{"formula": "LaCuO₂ (lanthanum copper oxide)", "sg": "No. 194", "case": "temperature: 300", "xc": "Boltzmann equation in PET-MAD (on a structure that the potential relaxed and DFT didn't)", "κ-weighted median phonon MFP (MLIP, BTE, 300 K) [nm]": 108.1}
{"formula": "AlI₃ (aluminium triiodide)", "sg": "No. 62", "xc": "DD-r²SCANH with spin-orbit coupling", "Eg^dir − Eg (DD-r2SCANH) [eV]": 0.15}
{"formula": "orthorhombic InS", "sg": "Pnnm", "xc": "rev-vdW-DF2", "ρ_calc [g/cm³]": 5.15, "energy above the lowest-energy combination of other phases [meV/atom]": -19, "measured": "density 5.18 g/cm³"}
{"formula": "wolframite-type scandium orthotantalate", "sg": "No. 13", "xc": "DFT-PBEsol", "formation energy [eV atom⁻¹]": -3.26}